Simulation summary

CaLaRu4Be4 (space group P4/mmm) was studied in r2SCAN+rVV10, where its Vzz(La) equals -8.98 10²¹ V/m², its asymmetry parameter of the electric field gradient at the lanthanum site equals 0.00, its highest nuclear quadrupole resonance frequency of lanthanum-139 equals 9.59 MHz and its ¹³⁹La quadrupolar coupling constant equals 44.75 MHz. Within r2SCAN+rVV10, SnLa3 (space group Pm-3n) is found to have a Vzz(La) of 20.92 10²¹ V/m², an asymmetry parameter of the electric field gradient at the lanthanum site of 0.00 and a highest nuclear quadrupole resonance frequency of lanthanum-139 of 22.33 MHz. Within PBE, LaSn (space group P4/mmm) (element: La) is found to have a Vzz(La) of 12.64 10²¹ V/m², an asymmetry parameter of the electric field gradient at the lanthanum site of 0.00, a ¹³⁹La quadrupolar coupling constant of 62.97 MHz and a highest nuclear quadrupole resonance frequency of lanthanum-139 of 13.49 MHz. Within r2SCAN+rVV10, La4OTe4 (space group P-43m) (element: La) is found to have a Vzz(La) of -14.48 10²¹ V/m², an asymmetry parameter of the electric field gradient at the lanthanum site of 0.00, a ¹³⁹La quadrupolar coupling constant of 72.13 MHz and a highest nuclear quadrupole resonance frequency of lanthanum-139 of 15.46 MHz.